Formula, Symmetry, Theory, Result
NdTbCu2O2Se2, P4mm, DFT-r2SCAN, electron density of states mass 0.29 m_e; effective density of conduction states at 300 K 3.9e+18 per cm³; distance to the next conduction band 0.51 eV; hole mass 0.90 m_e; hole density of states mass 2.3 m_e; effective density of valence states at 300 K 9e+19 per cm³
CaSn(H2PO2)6, R-3, r²SCAN+rVV10, electron density of states mass 6.6 m_e; effective density of conduction states at 300 K 4.2e+20 per cm³; distance to the next conduction band 1.22 eV; hole mass 4.6 m_e; hole density of states mass 4.6 m_e; effective density of valence states at 300 K 2.5e+20 per cm³
KNa2AsS4, I-42m, r²SCAN+rVV10, electron density of states mass 0.74 m_e; effective density of conduction states at 300 K 1.6e+19 per cm³; distance to the next conduction band 2.31 eV; hole mass 2.1 m_e; hole density of states mass 3.7 m_e; effective density of valence states at 300 K 1.8e+20 per cm³
BiCuO3, Pnma, DFT-r2SCAN, electron density of states mass 5.1 m_e; effective density of conduction states at 300 K 2.9e+20 per cm³; distance to the next conduction band 0.00 eV; hole mass 3.1 m_e; hole density of states mass 6.2 m_e; effective density of valence states at 300 K 3.9e+20 per cm³
BiMg30CoO32, P4/mmm, r²SCAN+U, electron density of states mass 0.46 m_e; effective density of conduction states at 300 K 7.8e+18 per cm³; distance to the next conduction band of its spin 0.56 eV; distance to the conduction bottom of the other spin 0.02 eV; hole density of states mass 25 m_e; effective density of valence states at 300 K 3.2e+21 per cm³
K3CoH6, Pnma, DFT-r2SCAN, electron density of states mass 1.1 m_e; effective density of conduction states at 300 K 2.8e+19 per cm³; distance to the next conduction band 0.05 eV; distance to the next valence band 0.00 eV
K3TbGe3O8(OH)2, Pnma, DFT-r2SCAN, electron density of states mass 0.48 m_e; effective density of conduction states at 300 K 8.3e+18 per cm³; distance to the next conduction band 0.68 eV; hole mass 17 m_e; hole density of states mass 20 m_e; effective density of valence states at 300 K 2.3e+21 per cm³
Na3HfV2Se6, C2/m, DFT-r2SCAN, electron density of states mass 17 m_e; effective density of conduction states at 300 K 1.7e+21 per cm³; distance to the next conduction band of its spin 0.97 eV; hole mass 2.7 m_e; hole density of states mass 4.0 m_e; effective density of valence states at 300 K 2e+20 per cm³
C30H36B2O4, P-1, r²SCAN+rVV10, electron density of states mass 6.7 m_e; effective density of conduction states at 300 K 4.3e+20 per cm³; distance to the next conduction band 0.77 eV; hole mass 12 m_e; hole density of states mass 9.7 m_e; effective density of valence states at 300 K 7.6e+20 per cm³
NaCuPd2F8, P-1, DFT-r2SCAN, electron density of states mass 14 m_e; effective density of conduction states at 300 K 1.3e+21 per cm³; distance to the next conduction band of its spin 0.18 eV; hole mass 20 m_e; hole density of states mass 13 m_e; effective density of valence states at 300 K 1.1e+21 per cm³
SrPuCl4, C2/c, r²SCAN+rVV10, electron density of states mass 5.5 m_e; effective density of conduction states at 300 K 3.3e+20 per cm³; distance to the next conduction band of its spin 0.05 eV; distance to the conduction bottom of the other spin 0.56 eV; hole mass 49 m_e; hole density of states mass 21 m_e
Ca3SnBr8, R-3m, r²SCAN+rVV10, electron density of states mass 0.68 m_e; effective density of conduction states at 300 K 1.4e+19 per cm³; distance to the next conduction band 1.31 eV; hole mass 3.0 m_e; hole density of states mass 8.6 m_e; effective density of valence states at 300 K 6.3e+20 per cm³
Ca2PdF6, Cmce, DFT-r2SCAN, electron density of states mass 35 m_e; effective density of conduction states at 300 K 5.2e+21 per cm³; distance to the next conduction band 0.00 eV; hole density of states mass 39 m_e; effective density of valence states at 300 K 6.2e+21 per cm³; distance to the next valence band 0.00 eV
C28H34, P-1, r²SCAN+rVV10, electron density of states mass 7.7 m_e; effective density of conduction states at 300 K 5.4e+20 per cm³; distance to the next conduction band 0.49 eV; hole mass 5.0 m_e; hole density of states mass 6.3 m_e; effective density of valence states at 300 K 4e+20 per cm³
K2NaMnCl6, I4/m, r²SCAN+U+rVV10, electron density of states mass 5.2 m_e; effective density of conduction states at 300 K 3e+20 per cm³; distance to the conduction bottom of the other spin 2.49 eV; hole mass 3.0 m_e; hole density of states mass 1.8 m_e; effective density of valence states at 300 K 6.3e+19 per cm³
Cm2O2S, P-3m1, DFT-r2SCAN, electron density of states mass 1.0 m_e; effective density of conduction states at 300 K 2.6e+19 per cm³; distance to the next conduction band of its spin 0.16 eV; hole mass 1.7 m_e; hole density of states mass 3.1 m_e; effective density of valence states at 300 K 1.4e+20 per cm³